Computed values

crystal & space group & case & theory & remark & result \\
\hline
gas-phase reaction HF → F + H & - & - & optB88-vdW//PBE0-D3(BJ) & not checked against measurements & ΔH_298K of reaction 577.1 kJ mol⁻¹ \\
densified amorphous SiO2 & - & one CO molecule, at one cell's bottleneck, in a ring of 7 Si and 7 O atoms, centred 2.03 Å from the nearest atom of the undisturbed glass, closest contact C to O 2.41 Å, at the transition state & r2SCAN+rVV10 & the glass is a bond-switching model & guest harm. vib. freq. (highest, glass fixed) 2120 1/cm; harmonic vibrational frequency of the guest's 2nd highest mode with the glass atoms frozen 350 1/cm; 3rd highest harmonic normal-mode frequency of the gas species with the glass network fixed 320 1/cm; harmonic vibrational frequency of the guest's 4th highest mode with the glass atoms frozen 250 1/cm; harmonic vibrational frequency of the guest's 5th highest mode with the glass atoms frozen 230 1/cm \\
HfO2 & Pca2_1, #29 & N_O-Ti_Hf associate, in its lowest form at each charge & DFT (r2SCAN) & not checked against measurements & lowest diagonal component of the elastic dipole tensor in its principal axes, for charge state +1 and a Fermi level at the valence band edge (positive if it swells the crystal) -5.6 eV; median eigenvalue of P_ij for q = +1 and E_F = E_v (positive = lattice expansion) -0.9 eV; largest principal value of the elastic dipole tensor in charge state +1 with the Fermi level at the VBM (positive for lattice expansion) 3.1 eV \\
the reaction CH2CHCH* → CHCHCH* + H* on Si-terminated PtSi(011) (axes b < a < c) & - & - & harmonic transition-state theory on rev-vdW-DF2 & this method missed its lab check on barriers; the barrier may be too low, as DFT didn't follow the whole path & log10 of the forward rate constant in s⁻¹ at 200 °C -2.2; log10 of the forward rate constant in s⁻¹ at 300 °C 0.5; log10 of the forward rate constant in s⁻¹ at 400 °C 2.3; log10 of the reverse rate coefficient in s⁻¹ per surface site at 300 °C, for unit coverages of the reacting species 2.5 \\
clean Ir(111) & - & O atom (in CO; bonded to C; one of 2 alike) of the adsorbed product of the step W(CO)5* → W(CO)4* + CO* (earlier: W(CO)6 dissociates at its bond to CO), coverage 0.98 per nm² & RPBE ΔSCF on r2SCAN+rVV10 geometries & its lab check passed, but had no case like this; the product may have lower forms & Fermi-referenced O 1s XPS binding energy calibrated to a single measured peak 532.05 eV \\
gaseous HfF3(NHMe2) & - & name: (dimethylamine)trifluorohafnium & ωB97M-V//ωB97X-D3(BJ) & not checked against measurements & adiabatic ionisation energy 5.46 eV \\
Si0.5Ge0.5(100)-(2×1) slab with every dimer atom bonded to a single F & - & etch step F2(g) → F (on a further Si) + F (on its neighbour Ge and a further Si), with the surface's Ge-Si parted (the first reaction of F2 near the Ge-Ge back bond of (*Ge)2GeF2; once the site has reacted with 1 F2), 1.22 nm² cell & r2SCAN+rVV10 & one random arrangement of the alloy; the saddle may be that of another motion & F-F interatomic distance at the saddle point, a bond the reaction breaks 1.41 Å; lower bound on ν‡, the imaginary frequency at the saddle point 62 1/cm \\
non-crystalline In–Ga–Zn oxide with [In]:[Ga]:[Zn] = 3:1:2 & - & In atom (bonded to 6 O; to 5 O without the defect; 3.45 Å from the defect) at interstitial H (charge -1; as H on metal; nearest metals Zn at 1.7 Å, Zn at 1.7 Å, In at 3.0 Å, In at 3.2 Å and Ga at 3.3 Å) & DFT (r2SCAN) & such values missed their lab check, which had only other elements; a learned potential made the glass; the structure isn't a minimum in HSE06; usually not the lowest form at this charge; includes a lasting rearrangement of the glass & indium-115 quadrupolar coupling C_Q 85 MHz; EFG tensor asymmetry 0.11 \\
nitrogen-on-oxygen substitutional defect in amorphous indium-gallium-zinc oxide (In:Ga:Zn molar ratio of 1:3:2) & - & mean over sites & hybrid DFT (HSE06) & a learned potential made the glass; not checked against measurements, and a related check on crystals missed; the RPA puts such levels lower in energy & (+/-) defect level below the bottom of the conduction band 1.20 eV \\
gaseous GeMe3(acac) & - & name: (acetylacetonato)trimethylgermane & binary-encounter-Bethe (BEB) theory on Hartree-Fock orbitals with an ωB97M-V threshold & not checked against measurements & k_iz (Maxwellian, T_e = 2 eV) 5.5e-16 m³/s; k_iz (Maxwellian, T_e = 3 eV) 4.3e-15 m³/s; k_iz (Maxwellian, T_e = 5 eV) 2.9e-14 m³/s; k_iz (Maxwellian, T_e = 10 eV) 1.6e-13 m³/s \\
low-density amorphous structure of InGaZnO4 at 5.24 grams per cubic centimetre & - & O atom (bonded to 2 In and 1 Ga at 1.87 to 2.15 Å), defect-free, quenched sample 6 & r2SCAN with semicore states & such values missed their lab check; a learned potential made the glass & C_Q(¹⁷O) 4.22 MHz \\
clean W(110) & - & reaction [C2H3O2]* + HfCp(OMe)3 → OMe* + [C2H3O2]Hf(C5H5)(OMe)2* (HfCp(OMe)3 = (cyclopentadienyl)trimethoxohafnium) at a full inhibitor layer of acetic acid (bound by AcOH → C2H3O2* + ½ H2; 7.4 per nm²), less one molecule per cell,, 1.48 nm² cell, gas at 10 Pa & transition-state theory on optB88-vdW//r2SCAN+rVV10 & not checked against measurements; from a constrained structure, not a true saddle; with estimated vibrations & log10(k/s⁻¹) from the adsorbed state at 250 °C -38.0 \\
corundum (Al2O3) & - & Cu_Al center & DFT (r2SCAN) & - & Q_Bader(Cu), q = +2 1.52 e; Q_Bader(Cu), q = +1 1.49 e; Q_Bader(Cu), q = 0 1.47 e; Q_Bader(Cu), q = -1 1.23 e; Q_Bader(Cu), q = -2 0.68 e \\
gas-phase ion-pair formation e⁻ + MnCp(NH2) → MnCp⁺ + NH2⁻ + e⁻ & - & - & ωB97M-V//ωB97X-D3(BJ) & not checked against measurements & thermochemical onset at 0 K 9.33 eV \\
O-substitutional C in freestanding ML BiOCl & - & - & rev-vdW-DF2 & such values missed their lab check & (2+/2-) defect level above the top of the valence band 1.63 eV; (2+/2-) defect level below the bottom of the conduction band 1.12 eV; defect level ε(+2/-2) with respect to the vacuum level -6.03 eV \\
non-crystalline Ga-Zn oxide of metal composition Ga:Zn = 1:5 & - & Zn atom (neighbours O at 1.88, 1.90 and 2.01 Å; nearest metal Zn at 2.91 Å; 1.97 Å from the defect) at an O vacancy (charge +1; the missing O was bonded to 1 Ga and 2 Zn; nearest metals Ga at 1.8 Å, Zn at 1.9 Å, Zn at 2.0 Å, Zn at 3.2 Å and Ga at 3.2 Å) & HSE06 on r2SCAN geometries & a learned potential made the glass; this form is never the stable one in HSE06 & s-projected atomic spin population (PAW sphere) 0.012 electrons; α minus β p-electron population in the atom's PAW sphere 0.026 electrons; d component of the site-projected spin magnetisation (PAW sphere) 0.010 electrons \\